DFT-r2SCAN predicts that a Si vacancy with added 3 H near the interface of Si2N2O on Si(001) (3.5 Å into the Si from interface 1) (remark: one site in one model; a broken-symmetry spin state; this method missed its lab check) has a d(Si-H), q = +1 of 1.487 Å, a harmonic-approximation Si-H stretch wavenumber ν̃ at q = +1 of 2153 cm-1, an anharmonic ν(Si-H), q = +1 of 2075 cm-1, a harmonic Si–D stretching frequency, charge state +1 of 1549 cm-1 and a Si-D stretch frequency including anharmonicity, defect charge +1 of 1509 cm-1.

DFT-r2SCAN gives a Si dangling bond with N_3 back-bonding and an added H, near the Si3N4/GaN interface on the polar faces (1.0 Å into the amorphous Si3N4 from interface 2, the N face, (000-1), of GaN against Si3N4) (remark: one site in one model; this method missed its lab check) a d(Si-H), q = 0 of 1.477 Å, a harmonic-approximation Si-H stretch wavenumber ν̃ at q = 0 of 2226 cm-1, an anharmonic ν(Si-H), q = 0 of 2155 cm-1, a harmonic Si–D stretching frequency, charge state 0 of 1601 cm-1 and a Si-D stretch frequency including anharmonicity, defect charge 0 of 1565 cm-1.

DFT-r2SCAN gives a Si dangling bond (backed by three N) with added H near the interface of Si3N4 on the polar faces of Al0.25Ga0.75N (1.0 Å into the amorphous Si3N4 from interface 2, the N face, (000-1), of Al0.25Ga0.75N against Si3N4) (remark: one site in one model; this method missed its lab check) a d(Si-H), q = 0 of 1.477 Å, a harmonic-approximation Si-H stretch wavenumber ν̃ at q = 0 of 2228 cm-1, an anharmonic ν(Si-H), q = 0 of 2158 cm-1, a harmonic Si–D stretching frequency, charge state 0 of 1603 cm-1 and a Si-D stretch frequency including anharmonicity, defect charge 0 of 1566 cm-1.